Simulation summary

Y₂ZnMnO₆ (#14) | r²SCAN+U | average vibrational frequency of the yttrium atoms 182 1/cm | average vibrational frequency of the zinc atoms 186 1/cm | average vibrational frequency of the manganese atoms 349 1/cm | average vibrational frequency of the oxygen atoms 428 1/cm
double perovskite Ba₂YSbO₆ (#225) | DFT-r2SCAN | average vibrational frequency of the barium atoms 96 1/cm | average vibrational frequency of the yttrium atoms 212 1/cm | average vibrational frequency of the antimony atoms 250 1/cm | average vibrational frequency of the oxygen atoms 383 1/cm
CsVI₃ (#194) | r²SCAN+U+rVV10 | average vibrational frequency of the cesium atoms 42 1/cm | average vibrational frequency of the vanadium atoms 176 1/cm | average vibrational frequency of the iodine atoms 77 1/cm
Ba2MgF6 (P-3m1) | DFT-r2SCAN | average vibrational frequency of the barium atoms 103 1/cm | average vibrational frequency of the magnesium atoms 362 1/cm | average vibrational frequency of the fluorine atoms 253 1/cm
ZnPtF₆ (#148) | DFT-r2SCAN | average vibrational frequency of the zinc atoms 186 1/cm | average vibrational frequency of the platinum atoms 198 1/cm | average vibrational frequency of the fluorine atoms 335 1/cm
Bi₃AsTe₆ (#160) | r²SCAN+rVV10 | average vibrational frequency of the bismuth atoms 71 1/cm | average vibrational frequency of the arsenic atoms 90 1/cm | average vibrational frequency of the tellurium atoms 91 1/cm
kesterite AgCuZnSnSe₄ | r²SCAN+rVV10 | average vibrational frequency of the silver atoms 80 1/cm | average vibrational frequency of the copper atoms 115 1/cm | average vibrational frequency of the zinc atoms 144 1/cm | average vibrational frequency of the tin atoms 136 1/cm | average vibrational frequency of the selenium atoms 153 1/cm
NaMnF₄ (#14) | r²SCAN+U | average vibrational frequency of the sodium atoms 197 1/cm | average vibrational frequency of the manganese atoms 301 1/cm | average vibrational frequency of the fluorine atoms 290 1/cm
AgCrP2Se6 (C2) | r²SCAN+rVV10 | average vibrational frequency of the silver atoms 56 1/cm | average vibrational frequency of the chromium atoms 213 1/cm | average vibrational frequency of the phosphorus atoms 373 1/cm | average vibrational frequency of the selenium atoms 142 1/cm
Mn2(SO4)(OH)2 (C2/c) | r²SCAN+U | average vibrational frequency of the manganese atoms 180 1/cm | average vibrational frequency of the hydrogen atoms 1693 1/cm | average vibrational frequency of the sulfur atoms 678 1/cm | average vibrational frequency of the oxygen atoms 473 1/cm
Be2GeSiAs4 (I-4) | DFT-r2SCAN | average vibrational frequency of the beryllium atoms 488 1/cm | average vibrational frequency of the germanium atoms 201 1/cm | average vibrational frequency of the silicon atoms 351 1/cm | average vibrational frequency of the arsenic atoms 185 1/cm
ZnInMoO₄ (#74) | r²SCAN+U | average vibrational frequency of the zinc atoms 174 1/cm | average vibrational frequency of the indium atoms 179 1/cm | average vibrational frequency of the molybdenum atoms 223 1/cm | average vibrational frequency of the oxygen atoms 442 1/cm
Sm₂ZrS₅ (#62) | DFT-r2SCAN | average vibrational frequency of the samarium atoms 109 1/cm | average vibrational frequency of the zirconium atoms 169 1/cm | average vibrational frequency of the sulfur atoms 244 1/cm
C₄H₆CdClN₂O₄P (#2) | r²SCAN+rVV10 | average vibrational frequency of the chlorine atoms 160 1/cm
Al₂IrO₆ (#136) | DFT-r2SCAN | average vibrational frequency of the aluminum atoms 393 1/cm | average vibrational frequency of the iridium atoms 222 1/cm | average vibrational frequency of the oxygen atoms 519 1/cm
ZrAl3-type MnPd₃ | DFT-r2SCAN | average vibrational frequency of the manganese atoms 167 1/cm | average vibrational frequency of the palladium atoms 140 1/cm